Computed values

| Formula | System | Method | Remark | ⟨q_Bader⟩ of cations in cation layer 1 (numbered from the surface that P points to) [e] | ⟨q_Bader⟩ of cations in cation layer 2 (numbered from the surface that P points to) [e] | ⟨q_Bader⟩ of cations in cation layer 3 (numbered from the surface that P points to) [e] | ⟨q_Bader⟩ of cations in cation layer 4 (numbered from the surface that P points to) [e] | ⟨q_Bader⟩ of cations in cation layer 5 (numbered from the surface that P points to) [e] | ⟨q_Bader⟩ of cations in cation layer 6 (numbered from the surface that P points to) [e] |
|---|---|---|---|---|---|---|---|---|---|
| free-standing Hf0.5Zr0.5O2 slab (parent phase: polar orthorhombic Pca21, orientation: (011), cation layers: 8) | polar axis c, Hf and Zr in alternate planes, bare | r2SCAN+rVV10 | not checked against measurements; it may have no barrier to the lower form; only metastable | 2.58 | 2.66 | 2.66 | 2.66 | 2.66 | 2.67 |